Computed values

DFT-PBEsol run on PtCu3 intermetallic (space group Pm-3m), Li at the Cu position, on 1 of 24 sublattice sites finished: density of states N(E) averaged over approximately EF ± 0.4 eV = 0.480 states/eV per atom
DFT (LDA) run on beryllium zinc sulfide (BeZn2S3) (space group Imm2), (010) surface, 5.5 Å thick film (remark: doubtful: it includes the strain energy of another functional's geometry) finished: surface energy γ = 0.73 J m⁻²
DFT-PBEsol run on lanthanum ruthenium rhodium arsenide (LaRuRhAs2) (space group I-4m2), neutral La on the Ru site, supercell size: 25 atoms finished: density of states N(E) averaged over approximately EF ± 0.4 eV = 0.529 states/eV per atom
HISS run on mercury zinc sulfide (HgZn2S3) (space group P3m1), (11-20) surface, 3.9 Å thick film finished: calculated minimum direct band gap = 3.548 eV
optB86b-vdW run on ZnSiO3 (space group Ibam), Ga substituting for Si, 1 in 12 finished: total spin moment per cell = 0.926 μB, largest single-site spin moment (m_max) = 0.191 μB
SOGGA run on Ga3In2AsSb4 (space group R3m), (11-20) surface, 8.8 Å thick film finished: calculated electronic band gap = 0.72 eV
PET-OMat-S (machine-learned potential) run on Ga2BN3 (space group Imm2), neutral N vacancy (next to 1 B), 30-atom cell, from the pure elements finished: E_form = 2.40 eV
DFT-HSE06 run on TiTaSn intermetallic (space group I4/mmm), (001) surface, 21.9 Å thick film (remark: doubtful: it includes the strain energy of another functional's geometry) finished: surface energy γ = 0.96 J m⁻²